Computed values

BaMg4N4Sr (P-3m1) | r2SCAN+rVV10 | heat of formation -0.87 eV/atom
InGaS3 (Pnnm) | r2SCAN+rVV10 | calculated density 4.18 g/cc | energy above the lowest-energy combination of other phases -8 meV/atom | cohesive energy 3.78 eV/atom
lithium imide (Li2NH) (Pnma) | DFT-HSE06 | net magnetization 0.00 Bohr magnetons per atom
HgInAlTe4 (I-4) | DFT-HSE06 | heat of formation -0.47 eV/atom
MgTaN2 (I41/amd) | DFT-r2SCAN | calculated density 9.53 g/cc | energy above the lowest-energy combination of other phases 72 meV/atom | cohesive energy 6.10 eV/atom | DOS at the Fermi level 0.20 per eV per atom
Li4TaN3 (Ibca), (010) surface | DFT-r2SCAN (remark: may be polar) | E_surf 1.63 J/m²
BiTi3 (I4/mmm) | DFT-PBEsol | atomic volume 18.2 A^3/atom
Cu2K2S4Ti (P42/mcm) | the study of doping limits (r2SCAN, against HSE06's band edges) | n-type doping limit (E_CBM − E_F) 0.52 eV
Cs5Ga18Ge10La12 (Pmm2) | r2SCAN+rVV10 (remark: the magnetic order is undecided) | largest atomic magnetic moment 0.06 μB | magnetization 0.01 T | Fermi-level spin polarization magnitude 8 %
O7Tl2W2 (P21/c) | DFT-r2SCAN (remark: without LO-TO splitting) | highest optical phonon frequency at Γ 908 cm-1
(0 1 0)-oriented GaNNb2 surface (Cmcm) | DFT-r2SCAN | E_surf 1.27 J/m²
Nd2SSe2 (Pnma) | r2SCAN+rVV10 | atomic volume 25.8 A^3/atom